DFT results

Crystal, System, Functional, Remark, Result
O vacancy in amorphous In–Ga–Zn–O with a cation ratio In:Ga:Zn of 1:1:2, averaged over sites, HSE, "a learned potential made the glass; probably too shallow; leaves out levels buried in the valence band, so may be too shallow; some of its traps are shallow in r2SCAN, and may ionise in a larger cell", "occupied Kohn-Sham defect level with respect to the conduction band edge, charge 0 -1.49 eV"
an O vacancy in amorphous In-Ga-Zn oxide (In:Ga:Zn = 10:1:1), mean over sites, DD-PBE0, "a learned potential made the glass; may be too deep; leaves out levels buried in the valence band, so may be too shallow; some of its traps are shallow in r2SCAN, and may ionise in a larger cell", "occupied Kohn-Sham defect level with respect to the conduction band edge, charge 0 -1.50 eV"
V_O in amorphous Ga-Zn-O (Ga:Zn = 1:2 at. ratio), averaged over sites, HISS, "a learned potential made the glass; leaves out levels buried in the valence band, so may be too shallow", "occupied Kohn-Sham defect level with respect to the conduction band edge, charge 0 -2.43 eV"
O vacancy capturing one H in amorphous Ga-Zn-O (Ga:Zn = 2:1), averaged over sites, DD-PBE0, "a learned potential made the glass; not checked against measurements; leaves out levels buried in the valence band, so may be too shallow; some of its traps are shallow in r2SCAN, and may ionise in a larger cell", "occupied Kohn-Sham defect level with respect to the conduction band edge, charge -1 -2.92 eV"
interstitial hydrogen in amorphous gallium zinc oxide (Ga:Zn = 1:5), averaged over sites, HSE, "a learned potential made the glass; not checked against measurements; leaves out levels buried in the valence band, so may be too shallow; some of its traps are shallow in r2SCAN, and may ionise in a larger cell", "filled Kohn-Sham defect level relative to the conduction band minimum (charge -1, as a hydroxyl beside two trapped electrons) -1.04 eV"
O vacancy in amorphous In–Ga–Zn–O with a cation ratio In:Ga:Zn of 1:1:4, averaged over sites, HSE, "a learned potential made the glass; probably too shallow; leaves out levels buried in the valence band, so may be too shallow; some of its traps are shallow in r2SCAN, and may ionise in a larger cell", "occupied Kohn-Sham defect level with respect to the conduction band edge, charge 0 -1.41 eV"
H_O in a-InGaZnO4 (cooling rate 270 K/ps), averaged over sites, HISS, "a learned potential made the glass; not checked against measurements; leaves out levels buried in the valence band, so may be too shallow; some of its traps are shallow in r2SCAN, and may ionise in a larger cell", "occupied Kohn-Sham defect level with respect to the conduction band edge, charge -1 -1.37 eV"
O vacancy in amorphous In–Ga–Zn–O with a cation ratio In:Ga:Zn of 5:1:6, averaged over sites, r²SCAN, "a learned potential made the glass; probably too shallow; leaves out levels buried in the valence band, so may be too shallow; some of its traps are shallow in r2SCAN, and may ionise in a larger cell", "occupied Kohn-Sham defect level with respect to the conduction band edge, charge 0 -0.44 eV"
interstitial H in amorphous In2O3, mean over sites, HSE06 (relaxed in HSE06), "a learned potential made the glass; not checked against measurements; leaves out levels buried in the valence band, so may be too shallow; some of its traps are shallow in r2SCAN, and may ionise in a larger cell", "filled Kohn-Sham defect level relative to the conduction band minimum (charge -1, as a hydroxyl beside two trapped electrons) -0.66 eV"
O vacancy capturing one H in amorphous In-Zn-O (In:Zn = 1:1), averaged over sites, DD-PBE0, "a learned potential made the glass; not checked against measurements; leaves out levels buried in the valence band, so may be too shallow; some of its traps are shallow in r2SCAN, and may ionise in a larger cell", "occupied Kohn-Sham defect level with respect to the conduction band edge, charge -1 -1.03 eV"
an O vacancy holding one H in amorphous In-Ga-Zn oxide (In:Ga:Zn = 1:2:1), mean over sites, HSE, "a learned potential made the glass; not checked against measurements; leaves out levels buried in the valence band, so may be too shallow; some of its traps are shallow in r2SCAN, and may ionise in a larger cell", "occupied Kohn-Sham defect level with respect to the conduction band edge, charge -1 -1.14 eV"
V_O in amorphous In-Ga-O (In:Ga = 1:1 at. ratio), "O coordination 2 In + 1 Ga, mean of 4 sites", HSE, "a learned potential made the glass; probably too shallow; leaves out levels buried in the valence band; some of its traps are shallow in r2SCAN, and may ionise in a larger cell", "occupied Kohn-Sham defect level with respect to the conduction band edge, charge 0 -1.61 eV"
V_O in amorphous In-Zn-O (In:Zn = 1:3 at. ratio), averaged over sites, HISS, "a learned potential made the glass; leaves out levels buried in the valence band, so may be too shallow; some of its traps are shallow in r2SCAN, and may ionise in a larger cell", "occupied Kohn-Sham defect level with respect to the conduction band edge, charge 0 -1.28 eV"
an O vacancy in amorphous In-Ga oxide (In:Ga = 2:1), mean over sites, DD-PBE0, "a learned potential made the glass; may be too deep; leaves out levels buried in the valence band, so may be too shallow; some of its traps are shallow in r2SCAN, and may ionise in a larger cell", "occupied Kohn-Sham defect level with respect to the conduction band edge, charge 0 -1.69 eV"
O vacancy in amorphous In–Ga–Zn–O with a cation ratio In:Ga:Zn of 1:4:1, averaged over sites, HSE, "a learned potential made the glass; probably too shallow; leaves out levels buried in the valence band, so may be too shallow; some of its traps are shallow in r2SCAN, and may ionise in a larger cell", "occupied Kohn-Sham defect level with respect to the conduction band edge, charge 0 -1.96 eV"
an O vacancy holding one H in amorphous In-Ga-Zn oxide (In:Ga:Zn = 4:2:3), mean over sites, r²SCAN, "a learned potential made the glass; not checked against measurements; leaves out levels buried in the valence band, so may be too shallow; some of its traps are shallow in r2SCAN, and may ionise in a larger cell", "occupied Kohn-Sham defect level with respect to the conduction band edge, charge -1 -0.18 eV"
O vacancy in amorphous In–Ga–Zn–O with a cation ratio In:Ga:Zn of 2:1:1, averaged over sites, r²SCAN, "a learned potential made the glass; probably too shallow; leaves out levels buried in the valence band, so may be too shallow; some of its traps are shallow in r2SCAN, and may ionise in a larger cell", "occupied Kohn-Sham defect level with respect to the conduction band edge, charge 0 -0.68 eV"
O vacancy in amorphous In–Ga–Zn–O with a cation ratio In:Ga:Zn of 3:1:1, averaged over sites, HSE06 (relaxed in HSE06), "a learned potential made the glass; probably too shallow; leaves out levels buried in the valence band, so may be too shallow; some of its traps are shallow in r2SCAN, and may ionise in a larger cell", "occupied Kohn-Sham defect level with respect to the conduction band edge, charge 0 -1.12 eV"